formula	case	theory	remark	Hf 4f7/2 CLS relative to the substrate component [eV]	initial-state contribution to the Hf 4f7/2 core-level shift relative to the substrate peak [eV]	Hf 4f7/2 XPS shift due to final-state effects, measured from the substrate's own peak [eV]
hydroxylated monoclinic HfO2(-111), with 2.3 terminal OH and 2.3 bridging OH per nm²	surface Hf atom (bonded to 6 O, and to N of the adsorbate; 1.8 Å below the adsorbate-free surface's top heavy atom) beside intact adsorbed tBuNH2, coverage 0.76 per nm²	r²SCAN ΔSCF on r²SCAN+rVV10 geometries	its lab check passed, but had no case like this; less sure for a transition metal in a compound	0.13	0.10	0.03